Computed values

| compound | symmetry | case | functional | remark | result |
|---|---|---|---|---|---|
| amorphous In-Ga-Zn-O (In:Ga:Zn = 3:1:1) | - | Zn atom (with a share of the trapped electrons; neighbours O at 2.07, 2.18, 2.26 and 2.38 Å; nearest metal In at 2.68 Å; 5.28 Å from the defect) at interstitial H (charge -1; as a hydroxyl; nearest metals In at 2.3 Å, Zn at 2.3 Å, Zn at 2.6 Å, In at 2.7 Å and In at 2.8 Å) | r2SCAN | such values missed their lab check; a learned potential made the glass; it may ionize in a larger cell; metals trap two of the electrons, and in HSE06 such forms are almost never as stable as charge +1 | ⁶⁷Zn quadrupole coupling C_Q (eQV_zz/h) -13.2 MHz; asymmetry parameter η of the electric field gradient tensor 0.83 |
| α-cristobalite SiO2(101) with 4.9 single silanols per nm² | - | band of the antisymmetric Hf-Cl stretch of Cl bonded to Hf (one mode per cell) at the reacting site before the step O-HfCl3* + tBuOH → O-HfCl2(OtBu)* + HCl (earlier: HfCl4 binds at O-H and loses Cl as HCl), 1.6 nm² cell | r2SCAN+rVV10 | - | ⟨d⟩ of the stretching bonds 2.367 Å; longitudinal Cartesian force constant between the bonded atoms 12.0 eV/Å² |
| InGaZnO4 | P2/m | vanadium (V, which isn't a vacancy) on Ga's site, Ga and Zn ordered in rows, charge 0, spin 1, about Cs symmetry, nucleus: Ga with 5 O at 1.87 to 2.15 Å, 3.09 Å from the atom with the most spin | r2SCAN on HSE06 geometries | - | nuclear quadrupole coupling constant (NQCC) of gallium-69 7.71 MHz; atomic spin population (Voronoi partitioning) 0.009 electrons |
| the reaction TiF4* + Si* → TiF3* + SiF* on Si/Ti-terminated C54-TiSi2(131) (axes a < b < c) | - | - | rev-vdW-DF2 | this method puts whole depositions too far uphill | ΔEr (each adsorbed species calculated separately) 0.02 eV |
| AlN(10-10), with one NH2 on each top Al and one H on each top N | - | band of the bend of NH bonded to three Al (the 3rd highest in wavenumber of 4 such; one mode per cell) at the reacting site after the step N-H* + HfCl4 → N-HfCl3* + HCl, 0.9 nm² cell | PBEsol | not checked against measurements; the product may have lower forms; rough, from few k-points | per-cell infrared absorption intensity summed over x and y in the surface plane 110 km/mol |
| dissociation of adsorbed SiH3Cl into adsorbed SiH2Cl and H on Cl-covered, Si-terminated tetragonal WSi2(112) (8.0 Cl nm⁻²) | - | cell cross-section 1.24 nm^2 | rev-vdW-DF2 | not checked against measurements; the surface itself rearranges; the layer rearranges into a lower form than its reference; the layer rearranges into a higher form than its reference, and a lower one may exist; the layer has a lower arrangement that the search missed; may include a further rebuilding of the surface | ΔEr (each adsorbed species calculated separately) 0.14 eV |
| amorphous In-Ga-Zn-O (In:Ga:Zn = 10:1:1) | - | 11 non-hydroxyl O atoms (those within 4 Å of the defect) at interstitial H (charge -1; as a hydroxyl; nearest metals Ga at 2.4 Å, In at 2.6 Å, In at 2.7 Å, In at 2.7 Å and In at 3.2 Å) | r2SCAN | not checked against measurements; a learned potential made the glass; metals trap two of the electrons, and in HSE06 such forms are almost never as stable as charge +1; includes a lasting rearrangement of the glass; without the cell's charged background, about 0.2 eV higher per unit of positive charge | mean O 1s ΔBE (initial state, same atoms, defective minus defect-free) 0.14 eV |
| pristine m-ZrO2(-111) | - | ordered monolayer of the carboxylic acid C13H23F3O2 (R-COOH → RCOO* + H*, R = 12,12,12-trifluorododecyl, H* on a surface anion), 2.25 molecules/nm², 1 per cell | rev-vdW-DF2 | this kind of calculation missed its lab check; such changes were mostly too negative | Φ_coated − Φ_uncoated (step in E_vac at zero band bending) -0.88 eV |
| Mo(N(CH3)2)4* → Mo(CH3NCH2)(N(CH3)2)3* + H* on Mo(110) with 5.7 CH3 nm⁻² preadsorbed | - | cell cross-section 1.75 nm^2 | optB88-vdW//rev-vdW-DF2 | the same calculation in rev-vdW-DF2 missed its lab check on clean surfaces' barriers | transition-state energy relative to the adsorbed reactant 0.38 eV; ΔETS relative to the clean surface (gas-phase reference for both) 3.00 eV |
| NH2 on the bare TiC(100) surface | - | non-dissociative adsorption, θ = 0.82 nm⁻² | rev-vdW-DF2 | the same calculation in r2SCAN+rVV10 missed its lab check | energy of adsorption, negative when adsorption is favorable -2.41 eV |
| amorphous In-Ga oxide (In:Ga = 3:1) | - | O atom (bonded to 3 In and 1 Ga at 1.89 to 2.25 Å), defect-free, quenched sample 5 | r2SCAN with semicore states | such values missed their lab check; a learned potential made the glass | ¹⁷O quadrupole coupling C_Q (eQV_zz/h) 1.13 MHz |
| GaSb (F-43m) with Sn on 1.56% of the Ga sites (2.7×10²⁰ cm⁻³) | - | periodic array of neutral dopants, at the undoped r2SCAN+rVV10 lattice, no spin-orbit coupling | TASK on r2SCAN geometries | not checked against measurements | EV(doped) − EV(undoped) with the host cores aligned -0.023 eV; Bloch character retained by the valence band edge 100 %; atom-projected weight of Sn at the valence band edge EV 0.3 %; shift of the conduction band minimum on doping, referenced to the host atomic cores -0.066 eV; unfolded spectral weight of the conduction band minimum 83 %; proportion of the CBM wavefunction residing on Sn 4.2 % |
| a-In-Zn-O (cation ratio In:Zn = 1:1) | - | O atom (bonded to 1 In and 3 Zn; 2.62 Å from the defect) at interstitial H (charge +1; as a hydroxyl; nearest metals Zn at 2.5 Å, Zn at 2.5 Å, Zn at 2.5 Å, In at 2.7 Å and In at 2.8 Å) | r2SCAN | such values missed their lab check; a learned potential made the glass; includes a lasting rearrangement of the glass | ¹⁷O quadrupole coupling C_Q (eQV_zz/h) 2.31 MHz; asymmetry parameter η of the electric field gradient tensor 0.53 |
| Al(C2H5)3* → Al(C2H5)2* + C2H5* over NiAl(110) terminated by Al and Ni, PF3 precoverage 2.1 nm⁻² | - | cell cross-section 0.94 nm^2 | optB88-vdW//rev-vdW-DF2 | the same calculation in rev-vdW-DF2 missed its lab check on clean surfaces' barriers | transition-state energy relative to the adsorbed reactant 0.07 eV; transition-state energy referenced to the vapor-phase reactant -1.19 eV; ΔETS relative to the clean surface (gas-phase reference for both) -0.21 eV |
| wurtzite BeO | P63mc | vacancy of O, net spin 0 μB at charge +2 and 1 μB at charge +1 | HSE06 + one-dimensional multiphonon theory | such values missed their lab check badly, and real capture can be far faster | direct multiphonon hole capture cross-section at room temperature, charge state +1 2.4e-24 cm²; direct multiphonon hole capture cross-section at 450 K, charge state +1 1.9e-23 cm²; direct multiphonon hole capture coefficient at room temperature for the defect in charge state +1 2.3e-17 cm³/s; activation energy of the hole capture cross section near 300 K for charge state +1 0.12 eV |
| a bilayer of GaSe-type GaInS2 (S-In-Ga-S from the bottom) on SnSe2 in AbC CbbC stacking | - | sites lettered from the bottom, anions in capitals, strained to a common lattice | optB86b-vdW | not checked against measurements; sensitive to the choice of valence shells | energy relative to AbC AccA stacking 74.61 meV per unit cell; interlayer separation measured between the facing planes of atoms 3.675 Å |
| the reaction Al(CH3)2Cl* → Al(CH3)Cl* + CH3* on Al/Cu-terminated η2-CuAl(001) (axes b < c < a) | - | - | r2SCAN+rVV10//rev-vdW-DF2 | the same calculation in rev-vdW-DF2 missed its lab check | transition-state energy relative to the adsorbed reactant 0.65 eV; transition-state energy referenced to the vapor-phase reactant -1.18 eV |
| amorphous In-Ga-Zn oxide (In:Ga:Zn = 1:2:1) | - | O atom (bonded to 3 Ga; 2.97 Å from the defect) at interstitial H (charge +1; as a hydroxyl; nearest metals Zn at 2.2 Å, Zn at 2.6 Å, Ga at 2.7 Å, Ga at 2.8 Å and In at 2.9 Å) | r2SCAN | not checked against measurements; a learned potential made the glass; without the cell's charged background, about 0.2 eV higher per unit of positive charge; with the core hole its sign may differ | O 1s binding energy shift without final-state effects, relative to the O average in the defect-free film 0.03 eV; initial-state O 1s core-level shift (CLS) from the same atom's binding energy in the pristine structure -0.06 eV |
| ordered In0.25Al0.75As | P-43m | Ni_Al, ordered alloy | r2SCAN | this charge state isn't settled | nearest-neighbour Ni–As distance, charge state +1 2.35 Å; displacement of Ni from the lattice site in charge state +1 0.00 Å |
| V_O+Cl near the interface of Al2O3 and As-terminated In0.5Ga0.5As(001) | - | in amorphous Al2O3, 1.0 Å from interface 1, where the upper (001) face of In0.5Ga0.5As, terminated by As, meets Al2O3 | HSE06 | one site in one model; this method missed its lab check | isotropic Al-27 hyperfine coupling constant of the atom with the largest spin density, charge state 0 516.1 MHz |
| gaseous GaCpMe2⁻ | - | doublet, anion of: (cyclopentadienyl)dimethylgallium | ωB97X-D3(BJ) | - | shortest center-to-ligand Ga-C distance 2.012 Å; maximum Ga–C distance (central atom to ligand) 3.578 Å; C-Ga-C bond angle 114 degrees; minimum carbon–gallium–cyclopentadienyl angle 86 degrees; max ∠(C–Ga–Cp) 115 degrees |
| interstitial O in non-crystalline In-Zn oxide of metal ratio In:Zn = 2:1 | - | site-averaged, EF at the CBM, relative to ½O2 | HSE06 | a learned potential made the glass; not checked against measurements, and a related check on crystals missed | E_form, charge state -2 -0.45 eV |
| OH-terminated amorphous Al2O3 (7.2 OH nm⁻²) | - | Pt atom (in a molecule with no bond to the surface; bonded to 8 C) of intact adsorbed Pt(MeCp)Me3, adsorption density 0.90 nm⁻² | r2SCAN on r2SCAN+rVV10 geometries | one small patch, and a learned potential made the glass; the surface is metastable, as it has a lower form | ground-state Bader charge of Pt 0.49 e; final-state partial charge on Pt from Bader analysis, including the charge of the core hole 0.46 e; Bader electron gain ΔN of the adsorbate in response to core ionization (overestimates the transferred charge) 0.06 |
| F-substituted 2H-WSe2 (P63/mmc, 1% of Se replaced, N_F = 3.2×10²⁰ cm⁻³) | - | bulk layered crystal, periodic array of neutral dopants, at the undoped r2SCAN+rVV10 lattice, a competing form, site symmetry 3m | r2SCAN+rVV10 | not checked against measurements | energy relative to the preferred form with site symmetry m 0.23 eV; mean bond distance between the fluorine atom and its first neighbours 2.307 Å; displacement of the F atom from its ideal lattice site 0.33 Å; total magnetic moment per dopant 0.99 μB |